Calculated properties

Zr2CoPt3Si4 (P-4m2, no. 115)
functional: r2SCAN meta-GGA
log moment slope with log volume: 5.16
hydrostatic bulk modulus: 182 GPa

Ti8C2N (C2/m)
functional: r2SCAN meta-GGA
remark: metallic, and in good metals electrons carry most of the heat
bulk over shear modulus: 1.79
longitudinal sound speed: 7.84 km/s
transverse sound speed: 4.43 km/s
mean sound speed: 4.93 km/s
Debye temperature: 611 K
minimum lattice thermal conductivity: 1.6 W/(m K)

Fe2WAl (Fm-3m, no. 225)
functional: r2SCAN meta-GGA
states at Fermi level with spin-orbit coupling: 0.36 per eV per atom
cohesive energy with spin-orbit coupling: 5.20 eV/atom

Pt7Al2Sn (I4/mmm)
functional: r2SCAN meta-GGA
colour CIELAB (L*): 82
colour CIELAB (a*): 1
colour CIELAB (b*): 0.00
colour CIELAB (C*): 1